Calculated properties

ωB97M(2)//ωB97M-V run on the gas-phase reaction MoOCl4 + NH3 → MoOCl3(NH2) + HCl (remark: not checked against measurements; the barrier from the reactants' complex may be much higher) finished: activation enthalpy at 298 K (one step, from separated reactants) = 62.6 kJ/mol
rev-vdW-DF2 run on CHC on Al-terminated Al3Ti(110) (remark: this method missed its lab check) finished: formation energy (against CH4(g) and H2(g)) = 2.94 eV
r2SCAN+rVV10 run on coherent interface of C54 TiSi2(001) with Al-terminated α-Al2O3(0001), 1 surface cells matched to 1, twisted by 0.1°, Al2O3 under 0.4% and -0.2% strain, shortest axis taken as a and longest as c (remark: not checked against measurements; an idealized interface; a lower structure may exist; the interface was relaxed in a higher electronic state) finished: work of cleaving inside the TiSi2, leaving its interfacial layer attached = 2.72 J/m²
r2SCAN with HSE06 band edges + a polaron self-interaction correction run on ordered In0.125Al0.875N (Cm), Mg_In, ordered alloy, Mg and In chemical potentials of -1.4 and 0 eV, respectively, referenced to the pure elements (remark: not checked against measurements) finished: formation energy with Fermi level at valence band top (charge 0) = 1.23 eV
HSE06 (partly with r2SCAN force constants) + T-matrix and Boltzmann transport run on magnesium monoxide (MgO) (Fm-3m), Ni_Mg, N_defect = 1e20 cm^-3, charge state +2, free-carrier scattering omitted (remark: the same calculation in r2SCAN missed its lab check on dopants that give free carriers; the defect's scattering is probably a little low) finished: mean phonon-defect scattering rate from the force-constant change alone (2 THz) = 0.083 ns⁻¹, mean phonon-defect scattering rate from the force-constant change alone (3 THz) = 0.45 ns⁻¹, mean phonon-defect scattering rate from the force-constant change alone (4 THz) = 1.7 ns⁻¹, mean phonon-defect scattering rate from the force-constant change alone (6 THz) = 31 ns⁻¹, mean phonon-defect scattering rate from the force-constant change alone (8 THz) = 96 ns⁻¹, mean phonon-defect scattering rate from the force-constant change alone (12 THz) = 150 ns⁻¹
DFT-r2SCAN run on amorphous In-Ga-Zn oxide (In:Ga:Zn = 1:1:4), 12 O atoms (those within 4 Å of the defect) at an O vacancy holding one H (charge +1; as H on metal; the missing O was bonded to 1 In and 3 Zn; nearest metals Zn at 1.7 Å, Zn at 1.9 Å, In at 2.2 Å, Zn at 2.5 Å and Ga at 3.6 Å) (remark: not checked against measurements; a learned potential made the glass; without the cell's charged background, about 0.2 eV higher per unit of positive charge) finished: mean initial-state O 1s binding-energy shift (relative to the same atoms without the defect) = 0.17 eV
DFT (LDA) run on anatase TiO2 with 1 Ba for Ti and 1 O vacancy in 16 formula units, lowest arrangement found, stress-free, space group Pm, the ideal anatase cell's axes a ≤ b, single domain at 0 K and fixed strain (remark: the same calculation in r2SCAN+rVV10 missed its lab check; the anatase cell is partly reconstructed; functionals disagree on whether it's polar; the cell is polar, so this may be a frozen ferroelectric's response) finished: permittivity between fields of ±1 MV/cm (along a) = 68.1, polarization induced by 1 MV/cm (along a) = 5.94 μC/cm², energy density stored at 1 MV/cm (along a) = 2.47 J/cm³
optB88-vdW//r2SCAN+rVV10 run on SiOCH model surface of methylated a-SiO2 (2.8 Si-CH3/nm², 1.4 OH/nm²), butyltrihydroxysilane adsorbed, simulation cell cross-section 1.45 nm² (remark: not checked against measurements; one patch of a glass that a learned potential made; the slab may have a lower form) finished: molecular adsorption energy (negative if bound) = -1.37 eV